{"formula": "Si0.5Ge0.5(100) terminated with OH on the Si atom and H on the Ge atom of every dimer, on alternate sides of the row", "case": "bis(ethylcyclopentadienyl)ruthenium adsorbed on a full inhibitor layer of (dimethylamino)trimethylsilane (bound by SiMe3(NMe2) + H* → SiC3H9* + C2H7N; 3.3 per nm²), slab cell with a surface area of 1.22 nm²", "xc": "HSE06-D3(BJ)//r2SCAN+rVV10", "remark": "not checked against measurements; one random arrangement of the alloy", "molecular E_ads, negative for exothermic adsorption [eV]": -0.58}